First-principles data

Within r2SCAN+rVV10, rhombohedral manganese bismuth telluride (space group R-3m, No. 166) (for T = 300 K) is found to have a phonon frequency below which 50% of the heat is carried for a grain size of 100 nm of 38 1/cm and a phonon frequency below which 90% of the heat is carried for a grain size of 100 nm of 91 1/cm.
Sr5As2OSe (space group Cmc21) (at 600 K) was studied in r2SCAN+rVV10, where its phonon frequency below which 50% of the heat is carried for a grain size of 100 nm equals 47 1/cm and its phonon frequency below which 90% of the heat is carried for a grain size of 100 nm equals 170 1/cm.
Within r2SCAN+rVV10, MnGaAlSe4 (space group I-4) (at 600 K) is found to have a phonon frequency below which 50% of the heat is carried for a grain size of 100 nm of 45 1/cm and a phonon frequency below which 90% of the heat is carried for a grain size of 100 nm of 100 1/cm.
Within r2SCAN+U, rhombohedral CoF6Ge (space group R-3, No. 148) (for T = 600 K) is found to have a phonon frequency below which 50% of the heat is carried for a grain size of 100 nm of 69 1/cm and a phonon frequency below which 90% of the heat is carried for a grain size of 100 nm of 216 1/cm.
trigonal HfS6Ti2 (space group P-31m, No. 162) (for T = 300 K) was studied in r2SCAN+rVV10, where its phonon frequency below which 50% of the heat is carried for a grain size of 100 nm equals 47 1/cm and its phonon frequency below which 90% of the heat is carried for a grain size of 100 nm equals 185 1/cm.
hexagonal GaLa3NiS7 (space group P63, No. 173) (for T = 300 K) was studied in r2SCAN, where its phonon frequency below which 50% of the heat is carried for a grain size of 100 nm equals 43 1/cm and its phonon frequency below which 90% of the heat is carried for a grain size of 100 nm equals 109 1/cm.
Within r2SCAN+U, NiPtGeO6 (space group P-31c) (at 600 K) is found to have a phonon frequency below which 50% of the heat is carried for a grain size of 100 nm of 85 1/cm and a phonon frequency below which 90% of the heat is carried for a grain size of 100 nm of 186 1/cm.
hexagonal CuGeS7Y3 (space group P63, No. 173) (for T = 300 K) was studied in r2SCAN, where its phonon frequency below which 50% of the heat is carried for a grain size of 100 nm equals 48 1/cm and its phonon frequency below which 90% of the heat is carried for a grain size of 100 nm equals 112 1/cm.
Within r2SCAN+rVV10, Sr3As2 (space group P-3m1) (at 300 K) is found to have a phonon frequency below which 50% of the heat is carried for a grain size of 100 nm of 54 1/cm and a phonon frequency below which 90% of the heat is carried for a grain size of 100 nm of 136 1/cm.
Within r2SCAN, CaLa2B10O19 (space group C2) (at 300 K) is found to have a phonon frequency below which 50% of the heat is carried for a grain size of 100 nm of 78 1/cm and a phonon frequency below which 90% of the heat is carried for a grain size of 100 nm of 349 1/cm.
Within r2SCAN+U, Fe5O8 (space group C2/m) (at 300 K) is found to have a phonon frequency below which 50% of the heat is carried for a grain size of 100 nm of 91 1/cm and a phonon frequency below which 90% of the heat is carried for a grain size of 100 nm of 265 1/cm.
Within r2SCAN+U, Sr3ZnCoO6 (space group C2/c) (at 600 K) is found to have a phonon frequency below which 50% of the heat is carried for a grain size of 100 nm of 73 1/cm and a phonon frequency below which 90% of the heat is carried for a grain size of 100 nm of 245 1/cm.